Computed values

* Sc4C3(110)/Li2Se(110): r²SCAN+rVV10 work of separation (WoS) 1.49 J/m²
* NbAs(001)/SrS(100): r²SCAN+rVV10 (remark: this method failed a lab check: work of separation) work of separation (WoS) 0.44 J/m²
* Ag(001)/AlPO4(10−12) interface: r²SCAN+rVV10 (remark: this method failed a lab check: a work of adhesion's change between two substrates) interfacial cleavage energy 0.41 J/m², min(W_sep, 2γ_metal) 0.41 J/m², Young's contact angle 133 deg
* Bi2SiO5(100)/AlAs(110): r²SCAN+rVV10 work of separation (WoS) 1.80 J/m²
* Pm-3m TbHg(111) on 6H SiC(0001)B: r²SCAN+rVV10 (remark: this method failed a lab check: work of separation) work of separation (WoS) 3.14 J/m²
* ErMg(100)/NbAs(001): r²SCAN+rVV10 (remark: the work of separation and contact potential missed their lab checks) work of separation (WoS) 2.51 J/m², contact potential difference (CPD) -1.37 eV
* Fm-3m TbN(100) on P3121 AlAsO4(01-12): r²SCAN+rVV10 work of separation (WoS) 1.24 J/m², interface dipole Δ -2.18 eV
* ScAlN2(010) [wurtzite (10-10)]/In2O3(100): r²SCAN+rVV10 work of separation (WoS) 1.92 J/m², interface dipole Δ -2.50 eV
* Ni(001)/LaScO3(010) interface: r²SCAN+rVV10 (remark: this method failed a lab check: a work of adhesion's change between two substrates) interfacial cleavage energy 1.33 J/m², min(W_sep, 2γ_metal) 1.33 J/m², Young's contact angle 123 deg
* BiSe2(100)/BaZrN2(001): r²SCAN+rVV10 work of separation (WoS) 0.83 J/m²
* trigonal GeO2(10-10)/Rb2HgO2(110): r²SCAN+rVV10 work of separation (WoS) 1.34 J/m², interface dipole Δ 3.28 eV
* CuBSe2(110)/cubic C(110): r²SCAN+rVV10 work of separation (WoS) 1.17 J/m², interface dipole Δ -0.71 eV
* Nb2O5(100)/Al6Ge5(10-11): r²SCAN+rVV10 work of separation (WoS) 1.42 J/m², interface dipole Δ 0.14 eV
* Ca3Ti2O7(100)/Cu3NbS4(100): r²SCAN+rVV10 work of separation (WoS) 0.75 J/m², interface dipole Δ -1.76 eV
* TaP(001)/CdTe(100): r²SCAN+rVV10 (remark: this method failed a lab check: work of separation) work of separation (WoS) 1.01 J/m²
* Nb5B6(010)/YAg(100): r²SCAN+rVV10 work of separation (WoS) 3.08 J/m²